Compound, Symmetry, System, Functional, Result
Pb2Fe, Fmmm, -, PBEsol+DMFT, max. long-lived d moment (PM state) 2.057 μ_B; largest equal-time local magnetic moment of any d shell 2.450 μ_B
CoFeCrSi, F-43m, -, PBEsol+DMFT, max. long-lived d moment (PM state) 2.094 μ_B; largest equal-time local magnetic moment of any d shell 2.452 μ_B
VAu3Te4, P-43m, at the lattice parameters of Ag3VTe4, PBEsol+DMFT, max. long-lived d moment (PM state) 0.237 μ_B; largest equal-time local magnetic moment of any d shell 1.894 μ_B
fluorite-type cobalt disilicide, Fm-3m, -, PBEsol+DMFT, max. long-lived d moment (PM state) 0.000 μ_B; largest equal-time local magnetic moment of any d shell 1.273 μ_B; QP mass enhancement 1.106